{"formula": "InAl4N2As3", "sg": "I-4m2", "xc": "SevenNet-0 (machine-learned potential)", "remark": "doubtful: it relaxed to a cell whose proportions differ from the given one's by over 8%", "formation energy [eV/atom]": -0.46}